We ran r²SCAN on F-adsorbed ScAl(110) surface in the CsCl structure, 1 F atom per cell (slab cell with in-plane area A = 128 Å^2) (remark: the bare face reconstructs in this cell) and found that its mean Sc–F bond distance across the interface between added atoms and substrate is 2.05 Å.